revPBE+D3 predicts that Eu3In2P4 in Pnnm, orthorhombic has an enthalpy of formation of -0.90 eV per atom.
BEEF-vdW predicts that Ta4AlC3 MAX phase (remark: the same as without the splitting, since it is a metal in BEEF-vdW) has a maximum phonon frequency at Γ with the non-analytical term correction of 668 cm⁻¹.